MACE-MPA-0 (machine-learned potential) predicts that the lanthanum titanium aluminum oxide LaTiAl2O6 (I-42m, #121) has a formation enthalpy of -3.09 eV atom⁻¹.
HSE06@PBE gives ordered MgGe0.5Si0.5N2 (Pc, #7) (+1.6% uniaxial strain along [100]) a calculated minimum direct band gap of 4.900 eV.
HSE06@PBE gives Br3 K4 P3 (Cm, #8) (at 1.5 GPa) a calculated band-gap energy of 2.28 eV.
r²SCAN predicts that rock-salt VC (Fm-3m) has a formation enthalpy of -0.59 eV atom⁻¹. As measured, it has a formation enthalpy of -101 kJ/mol, or -0.523 eV/atom (298 K).
DFT-LDA gives PdNiGeSi (Pmc21) (+2% biaxial strain in the (001) plane) an average DOS within approximately ±0.2 eV of the Fermi level of 0.315 states/eV per atom.
GGA-PBEsol gives the hafnium niobium nitride HfNb2N3 (Immm, #71) a formation enthalpy of -1.50 eV atom⁻¹.
MS2 predicts that intermetallic RuCo2 (Amm2, #38) (remark: doubtful: the cell isn't fully relaxed) has a calculated band-gap energy of 0.00 eV.
SevenNet-l3i5+D3(BJ) (machine-learned potential) predicts that ordered InTe0.5Se0.25S0.25 (P3m1, #156) has a formation enthalpy of -0.39 eV atom⁻¹.
PBE+D3(BJ) gives the niobium platinum telluride NbPtTe4 (P2/m, #10) an average DOS within approximately ±0.2 eV of the Fermi level of 0.647 states/eV per atom.
MACE-MPA-0 (machine-learned potential) gives VSnTe4 (P-3m1) (remark: doubtful: it includes the strain energy of another functional's geometry) a formation enthalpy of -0.15 eV atom⁻¹.
GGA-PBE predicts that WFeB (Pnma) has a formation enthalpy of -0.38 eV atom⁻¹.
PET-OMAD-S (machine-learned potential) gives Al1 B1 N2 (P3m1, #156) (-1.5% biaxial strain in the (0001) plane) a volume of 8.0 Å³ per atom.
DFT-LDA gives As1 Br1 Hg2 (P3m1, #156) an average DOS within approximately ±0.2 eV of the Fermi level of 0.144 states/eV per atom.
GGA-PBE gives Nb4V2C3 (C2/m) an average DOS within approximately ±0.2 eV of the Fermi level of 0.559 states/eV per atom.
LDA (VWN) gives PbSc2Te4 (R-3m) a conduction-band effective mass of 1.54 m0.
GGA-PBEsol predicts that Sc2Y2AlN5 (R3m) (at 15 GPa) has a ΔV/V_0 of -6.470 %.